Simulation summary

Q: What does HSE06 without spin-orbit coupling, at 300 K give for Rb3NaTe2 (space group Pmn21) (carriers: holes)?
A: The density-of-states mass of the holes in HSE06 without spin-orbit coupling is 8.49 mₑ.